Computed values

- LiTiNiAl (F4̄3m): r²SCAN net moment 0.00 μB per atom
- CoF3 (C2221): r2SCANh theoretical least direct gap 3.07 eV, density 4.29 g/cm³ [expt.: CoF3 (phase not stated): density = 3.88 g/cm³ (hexagonal crystals)]
- MnF₃ (I4₁22): r2SCAN+U theoretical band gap 2.03 eV
- vacancy-ordered double perovskite Cs₂TiCl₆: r2SCAN+U+rVV10 net moment 0.00 μB per atom